Formula & System & Method & Remark & Result \\
\hline
amorphous InGaZnO_x (In/Ga/Zn molar ratio 2/1/3) & In atom (bonded to 4 O and 1 H; to 4 O without the defect; 1.96 Å from the defect) at interstitial H (charge -1; as H on metal; nearest metals Zn at 1.7 Å, In at 2.0 Å, Zn at 3.0 Å, In at 3.0 Å and Zn at 3.5 Å) & LAK on r2SCAN geometries & such values missed their lab check, which had only other elements; a learned potential made the glass; usually not the lowest form at this charge & indium-115 quadrupolar coupling C_Q -167 MHz \\
amorphous InGaZnO_x (In/Ga/Zn molar ratio 2/3/1) & In atom (with a share of the trapped electrons; neighbours O at 2.13, 2.19, 2.21 and 2.34 Å; nearest metal Ga at 2.72 Å; 2.93 Å from the defect) at interstitial H (charge -1; as a hydroxyl; nearest metals Zn at 2.4 Å, In at 2.5 Å, In at 2.5 Å, In at 2.6 Å and In at 2.9 Å) & HSE06 on r2SCAN geometries & such values missed their lab check, which had only other elements; a learned potential made the glass; metals trap two of the electrons, and in HSE06 such forms are almost never as stable as charge +1; includes a lasting rearrangement of the glass & indium-115 quadrupolar coupling C_Q 246 MHz; asymmetry parameter of the nuclear quadrupole interaction 0.56 \\
non-crystalline InGaZnO$_{4}$ & In atom (bonded to 6 O; 3.84 Å from the defect) at an O vacancy (charge +2; the missing O was bonded to 1 In, 1 Ga and 2 Zn; nearest metals Zn at 1.9 Å, Ga at 2.1 Å, Zn at 2.5 Å, In at 3.0 Å and Ga at 3.1 Å) & LAK on r2SCAN geometries & such values missed their lab check, which had only other elements; a learned potential made the glass & indium-115 quadrupolar coupling C_Q 170 MHz \\
amorphous InGaZnO_x (In/Ga/Zn molar ratio 10/1/1) & In atom (bonded to 6 O at 2.08 to 2.32 Å), pristine, quenched model 2 & HSE06 on r2SCAN geometries & such values missed their lab check, which had only other elements; a learned potential made the glass & indium-115 quadrupolar coupling C_Q 263 MHz \\
a-InZnO (In:Zn = 1:1) & In atom (bonded to 5 O at 2.07 to 2.30 Å), pristine, quenched model 4 & r²SCAN & such values missed their lab check, which had only other elements; a learned potential made the glass; the sign means little, as η is near 1 & indium-115 quadrupolar coupling C_Q -200 MHz; asymmetry parameter of the nuclear quadrupole interaction 0.90 \\
amorphous In-Ga oxide (In:Ga = 1:1) & In atom (bonded to 6 O; 2.53 Å from the defect) at interstitial H (charge +1; as a hydroxyl; nearest metals Ga at 2.4 Å, Ga at 2.5 Å, In at 2.5 Å, In at 2.6 Å and Ga at 3.1 Å) & r²SCAN & such values missed their lab check, which had only other elements; a learned potential made the glass & indium-115 quadrupolar coupling C_Q -103 MHz; asymmetry parameter of the nuclear quadrupole interaction 0.36 \\
a-InGaO (In:Ga = 3:1) & In atom (bonded to 6 O; 3.54 Å from the defect) at interstitial H (charge -1; as a hydroxyl; nearest metals In at 2.6 Å, In at 2.6 Å, In at 2.6 Å, In at 2.8 Å and In at 3.1 Å) & LAK on r2SCAN geometries & such values missed their lab check, which had only other elements; a learned potential made the glass; it may ionize in a larger cell; metals trap two of the electrons, and in HSE06 such forms are almost never as stable as charge +1; includes a lasting rearrangement of the glass; the sign means little, as η is near 1 & indium-115 quadrupolar coupling C_Q -200 MHz \\
non-crystalline In$_{2}$O$_{3}$ & In atom (bonded to 6 O; 2.67 Å from the defect) at interstitial H (charge -1; as a hydroxyl; nearest metals In at 2.6 Å, In at 2.7 Å, In at 3.0 Å, In at 3.1 Å and In at 3.2 Å) & LAK on r2SCAN geometries & such values missed their lab check, which had only other elements; a learned potential made the glass; it may ionize in a larger cell; metals trap two of the electrons, and in HSE06 such forms are almost never as stable as charge +1; includes a lasting rearrangement of the glass & indium-115 quadrupolar coupling C_Q -151 MHz \\
amorphous In-Ga-Zn oxide (In:Ga:Zn = 4:1:1) & In atom (bonded to 5 O; 3.40 Å from the defect) at interstitial H (charge +1; as a hydroxyl; nearest metals In at 2.6 Å, Zn at 2.6 Å, In at 2.7 Å, In at 2.8 Å and Ga at 3.2 Å) & r²SCAN & such values missed their lab check, which had only other elements; a learned potential made the glass; the sign means little, as η is near 1 & indium-115 quadrupolar coupling C_Q -151 MHz; asymmetry parameter of the nuclear quadrupole interaction 0.98 \\
amorphous In-Ga-Zn oxide (In:Ga:Zn = 1:1:2) & In atom (neighbours O at 2.05, 2.19, 2.23, 2.24 and 2.37 Å; H at 1.78 Å; nearest metal Zn at 3.14 Å; 1.78 Å from the defect) at interstitial H (charge -1; as H on metal; nearest metals In at 1.8 Å, In at 2.0 Å, In at 2.9 Å, Zn at 3.0 Å and Zn at 3.0 Å) & HSE06 on r2SCAN geometries & such values missed their lab check, which had only other elements; a learned potential made the glass; usually not the lowest form at this charge; includes a lasting rearrangement of the glass & indium-115 quadrupolar coupling C_Q -355 MHz; asymmetry parameter of the nuclear quadrupole interaction 0.47 \\
amorphous In-Zn oxide (In:Zn = 2:1) & In atom (bonded to 6 O; 3.42 Å from the defect) at an O vacancy holding one H (charge -1; as H on metal; the missing O was bonded to 3 In and 1 Zn; nearest metals In at 1.8 Å, In at 2.0 Å, Zn at 2.1 Å, In at 3.2 Å and In at 3.4 Å) & r²SCAN & such values missed their lab check, which had only other elements; a learned potential made the glass; it may ionize in a larger cell; metals trap two of the electrons, and in HSE06 such forms are almost never as stable as charge +1; includes a lasting rearrangement of the glass & indium-115 quadrupolar coupling C_Q 144 MHz; asymmetry parameter of the nuclear quadrupole interaction 0.39 \\
amorphous InGaZnO_x (In/Ga/Zn molar ratio 2/1/1) & In atom (bonded to 6 O at 2.05 to 2.51 Å), pristine, quenched model 2 & HSE06 on r2SCAN geometries & such values missed their lab check, which had only other elements; a learned potential made the glass & indium-115 quadrupolar coupling C_Q 439 MHz \\